Calculated properties

GGA-PBEsol predicts that the band of the C-C stretch of C bonded to three C and Ru (mixed with the antisymmetric deformation of CH3 bonded to C; one mode per cell) at the reacting site after the step Ru(dmbd)(CO)3 → Ru(dmbd)(CO)2* + CO* (dmbd = 2,3-dimethylbutadiene) on uncovered (110) face of tungsten (supercell cross-section 1.1 nm²) (remark: the product may have lower forms) has a mean length of the stretching bonds of 1.436 Å. LDA on PBEsol geometries predicts that Ru72W18C10 in the amorphous state (melt-quench model) (remark: one sample is partly crystalline; a learned potential made the glass) has a density of states at the Fermi level of 0.84 states/(eV atom). r²SCAN+rVV10 predicts that ZnO in the NaCl (B1) structure with 12.5% gallium on the metal sites and compensating metal vacancies on 6.25% of them (zero stress, one Zn39Ga6O48 special quasirandom structure (SQS)) (remark: this method missed its lab check) has an energy relative to the wurtzite phase of 68.3 meV per formula unit. RPBE//r²SCAN+rVV10 predicts that the reaction N2H4(g) + Cl* → N2H3* + HCl(g) (exchange with a surface group; the molecule's H atom bonds to the surface group's Cl atom, and the rest of the molecule stays on the surface) at a surface Ga atom on (11-20)-oriented GaN surface, otherwise free of adsorbates (adsorbate on an adjacent N: H, cell area: 1.14 nm²) (remark: not checked against measurements) has an adsorption energy before reaction (negative if bound) of -1.24 eV and a reaction energy (from the separated reactants to the separated products) of 0.74 eV. r²SCAN predicts that a Zn atom (bonded to 4 O; 3.38 Å from the defect) at an O vacancy (charge +2; the missing O was bonded to 2 In and 1 Ga; nearest metals Ga at 2.0 Å, In at 2.4 Å, In at 2.4 Å, Zn at 3.1 Å and Ga at 3.3 Å) in In-Ga-Zn oxide (amorphous, 2:1:2 metal atomic ratio) (remark: not checked against measurements; a learned potential made the glass; without the cell's charged background, about 0.2 eV higher per unit of positive charge; with the core hole its sign may differ) has an initial-state Zn 1s binding-energy shift (relative to its element's mean in the defect-free film) of 0.41 eV and an initial-state Zn 1s binding-energy shift (relative to the same atom without the defect) of 0.28 eV. HSE06 on r²SCAN geometries predicts that an O atom (bonded to 4 Ga at 1.92 to 2.07 Å) in amorphous Ga2O3 (defect-free, quenched sample 6) (remark: such values missed their lab check; a learned potential made the glass) has a quadrupole coupling C_Q of ¹⁷O of 2.50 MHz. r²SCAN gives a free-standing 0.87 nm thick (0001) film of TaSi2 (tantalum disilicide) (P6_222) (4-atomic-layer-thick film) a relaxed interlayer spacing (layers 1 and 2 from the top) of 2.212 Å, a relaxed interlayer spacing (layers 2 and 3 from the top) of 2.197 Å and a relaxed interlayer spacing (layers 3 and 4 from the top) of 2.212 Å. r²SCAN gives substitutionally Te-doped InAlP2 (P-4m2, 1.56% of P sites, 3.4×10²⁰ cm⁻³) (ordered alloy phase, periodic dopants in the neutral charge state, undoped r2SCAN lattice vectors, spin-orbit effects omitted) (remark: the same calculation in HSE06 missed its lab check; the sampled k-points may miss some valleys) a Fermi level above the valence band edge of 2.075 eV, an optical effective mass of the electrons of 0.433 m_e and a unscreened plasma energy of 1.04 eV. r²SCAN+rVV10 gives the reaction O-InMe2* + H2O → O-InMe(OH)* + CH4 (co-reactant's ligand exchange; following O-H* + InMe3 → O-InMe2* + CH4; the grafted In is bonded to one O and one OH of the surface) on (0001) surface of α-Al2O3, hydroxylated with 15.3 bridging OH per nm² (slab area 1.37 nm² per cell) a H-C distance at the transition state (a bond that the reaction forms) of 1.43 Å, a In-O distance at the transition state (a bond that the reaction forms) of 2.34 Å, a O-H distance at the transition state (a bond that the reaction breaks) of 1.23 Å, a In-C distance at the transition state (a bond that the reaction breaks) of 2.47 Å and a lower bound on the transition state's imaginary frequency of 1183 cm-1. LAK ΔSCF on r²SCAN geometries predicts that a Zn atom (neighbours O at 1.98, 2.00, 2.11, 2.24, 2.29 and 2.47 Å; nearest metal Zn at 2.87 Å) in amorphous Ga-Zn oxide (Ga:Zn = 2:1) (defect-free, quenched sample 3) (remark: not checked against measurements; a learned potential made the glass) has a core-level Zn 2p binding-energy shift (relative to its element's mean in the defect-free film) of 0.11 eV. rev-vdW-DF2 predicts that an ordered monolayer of the carboxylic acid C13H23F3O2 (R-COOH → RCOO* + H*, R = 12,12,12-trifluorododecyl, H* on a surface anion) on pristine (10-10) face of AlN (packing density 4.32 molecules/nm², 2 per supercell) has a number of gauche bonds in the tails of 0 per cell, a mean number of bonds to the surface of 1.5 per molecule and a mean bond length from the molecule's O to the surface's Al of 1.85 Å. HSE06 on r²SCAN geometries predicts that an O atom (neighbours Ga at 1.90 Å (which has 4 O), Ga at 1.90 Å (4 O), Ga at 2.04 Å (4 O); 2.67 Å from the defect) at an O vacancy with one H 3.1 Å away (charge -1; as H on metal; the missing O was bonded to 2 Ga and 1 Zn; the metals nearest to the vacant site are In at 1.8 Å, Zn at 2.1 Å, Ga at 2.7 Å, In at 3.0 Å and Ga at 3.1 Å) in In-Ga-Zn oxide (amorphous, 1:1:2 metal atomic ratio) (remark: such values missed their lab check; a learned potential made the glass; it may ionize in a larger cell; metals trap two of the electrons, and in HSE06 such forms are almost never as stable as charge +1) has a quadrupole coupling C_Q of ¹⁷O of 5.60 MHz and a field-gradient asymmetry η of 0.42.